{"compound": "MgMoO4", "space_group": "P4/nbm", "method": "LDA", "remark": "doubtful: it includes the strain energy of another functional's geometry", "formation energy [eV atom⁻¹]": -2.6, "experiment": "MgMoO4 (monoclinic, C2/m): formation enthalpy -1400.4 kJ/mol (298 K)"}
{"compound": "Yb3PbO", "space_group": "Pm-3m", "method": "r²SCAN", "remark": "doubtful: the average over energy may be far from the value at the Fermi level itself, and can even change the other way", "DOS within ~0.4 eV of EF [states/eV per atom]": 7.147}
{"compound": "(010)-oriented AuGaSe2 surface", "space_group": "Pna21", "system": "12.8 Å film", "method": "v2-sregTM", "VBM depth below vacuum [eV]": 5.7}
{"compound": "(110)-oriented ordered RuGe0.5Si0.5 surface", "space_group": "Fm-3m", "system": "4.2 Å film", "method": "r²SCAN+SOC", "WF [eV]": 4.7}
{"compound": "Sc6Zr3SO2", "space_group": "C2/m", "method": "LDA", "DOS within ~0.4 eV of EF [states/eV per atom]": 0.998}
{"compound": "(101)-oriented EuFe2Si2 surface", "space_group": "I4/mmm", "system": "7.3 Å film", "method": "r²SCAN", "total magnetic moment per atom [μ_B/atom]": 2.1}
{"compound": "IrPd2Zn5", "space_group": "I4/mmm", "method": "PET-OMat-S (machine-learned potential)", "frequency of the lowest Γ-point optical mode (negative values denote imaginary frequencies) [cm^-1]": 81.86}
{"compound": "Ta5Rh4Pt", "space_group": "P4/mmm", "method": "PET-OMat-S (machine-learned potential)", "formation energy [eV atom⁻¹]": -0.5}
{"compound": "Ta3S2", "space_group": "I4/mmm", "system": "C_{i}⁰ center, 25-atom cell, from the pure elements", "method": "r²SCAN", "remark": "doubtful: it includes the strain energy of another functional's geometry", "formation enthalpy [eV]": 2.0}
{"compound": "SrCuO6I", "space_group": "P312", "system": "H_{i}⁰ center, 27-atom cell", "method": "PBEsol+U", "total magnetic moment per cell [μB]": 4.999, "largest single-site spin moment (m_max) [μB]": 0.919}
{"compound": "ordered Ba0.5Sr0.5WO4", "space_group": "I-4m2", "system": "V_{O}⁰ center (site 1 of 2), 36-atom cell", "method": "DD-RSH-CAM+SOC", "calculated max. energy gap near EF [eV]": 5.112, "calculated gap between the highest occupied and lowest unoccupied levels [eV]": 5.112}
{"compound": "Ta4GaP", "space_group": "P4/mcc", "system": "Pb_{Ga} center, 1 in 4", "method": "PBEsol", "DOS within ~0.4 eV of EF [states/eV per atom]": 0.534}
{"compound": "ordered Hf0.25Zr1.75S", "space_group": "Cm", "method": "r²SCAN", "energy relative to the composition-weighted average of Hf2S and Zr2S in their P63/mmc forms [meV/atom]": 0.420}
{"compound": "Ti2Ni9Sb", "space_group": "P4/mmm", "system": "V_{Ni}⁰ center (site 2 of 4), 48-atom cell", "method": "r²SCAN", "avg. 1NN radial relaxation around the defect (+ outward, − inward) [angstrom]": -0.021, "largest host-atom relaxation distance [angstrom]": 0.088}
{"compound": "ordered SnS1.5Se0.5", "space_group": "Cm", "system": "two-dimensional structure, 2 layers", "method": "rev-vdW-DF2", "remark": "doubtful", "VBM depth below vacuum [eV]": 6.6}
{"compound": "BaSr3RhAu", "space_group": "Pmm2", "method": "PET-OMat-S (machine-learned potential)", "average volume per atom [Å³ per atom]": 37}
{"compound": "Nb8W2Mo", "space_group": "C2/m", "method": "MACE-MPA-0 (machine-learned potential)", "average volume per atom [Å³ per atom]": 18}
{"compound": "Sr2Ca2La4In7Sn", "space_group": "Cm", "system": "close pair", "method": "HSE06", "DOS within ~0.4 eV of EF [states/eV per atom]": 0.522}
{"compound": "(001)-oriented In3SnBi surface", "space_group": "C2/m", "system": "10.6 Å film", "method": "PBEsol", "surface energy [J/m2]": 0.4}
{"compound": "(10-10)-oriented Mg3Y3PtSi2 surface", "space_group": "P-62m", "system": "6.2 Å film", "method": "r²SCAN+SOC", "DOS within ~0.2 eV of EF [states/eV per atom]": 0.412}
{"compound": "HfSnPtSe6", "system": "Pb substituting for Sn in a sheet, 1 in 4", "method": "HSE06", "CBM depth below vacuum [eV]": 5.2}
{"compound": "AgCu8", "space_group": "R-3", "method": "EAM (force field)", "average volume per atom [Å³ per atom]": 13}
{"compound": "La2O", "space_group": "P4/mmm", "method": "BEEF-vdW", "DOS within ~0.4 eV of EF [states/eV per atom]": 0.977}
{"compound": "(11-20)-oriented Ba2Pd6AlSb surface", "space_group": "R-3m", "system": "10.3 Å film", "method": "PBEsol", "remark": "doubtful: the cell's symmetry or starting geometry may have kept it from a lower structure", "DOS within ~0.2 eV of EF [states/eV per atom]": 0.566}
{"compound": "Sr6SSe3Te2", "space_group": "C2/m", "method": "PBEsol", "formation energy [eV atom⁻¹]": -2.0}
{"compound": "Hf3AlN", "space_group": "Cmcm", "system": "Mg_{Hf} center (15-fold site), 1 in 18", "method": "r²SCAN+D3(BJ)-ATM", "substitution energy [eV]": 1.7}
{"compound": "ordered CdS0.2Se0.8", "space_group": "I-4m2", "method": "HSE06", "a-axis lattice constant [angstrom]": 4.310, "lattice parameter c [angstrom]": 30.43, "ρ_calc [g cm⁻³]": 5.348, "average nearest-neighbor distance [angstrom]": 2.630, "closest atom–atom distance [angstrom]": 2.571}
{"compound": "CrIr5", "system": "thin (10-10)-oriented layer, about 12 Å thick ({11-20} on the underlying hexagonal axes), with Co for the outermost Ir", "method": "PBEsol", "remark": "doubtful", "DOS within ~0.2 eV of EF [states/eV per atom]": 1.260, "spin polarization P close to the Fermi level [%]": -31.43, "largest single-site spin moment (m_max) [μB]": 1.807}
{"compound": "ScAuO3", "space_group": "Cmmm", "system": "Sc_{Au}⁰ center (site 1 of 2), 30-atom cell, from the pure elements", "method": "MACE-MPA-0 (machine-learned potential)", "formation enthalpy [eV]": -8.8}
{"compound": "(100)-oriented Ba4SbTe2Cl surface", "space_group": "I4/mmm", "system": "13.7 Å film", "method": "HSE06", "calculated band gap [eV]": 1.3}
{"compound": "KNaCdSnS4", "space_group": "C2", "method": "r²SCAN", "calculated band gap [eV]": 2.5}
{"compound": "TiNb2WC2", "space_group": "Pm", "system": "Si substituting for C (next to 5 Nb and 1 Ti), 1 in 8", "method": "r²SCAN+D3(BJ)", "remark": "doubtful: it includes the strain energy of another functional's geometry", "substitution energy [eV]": 3.5}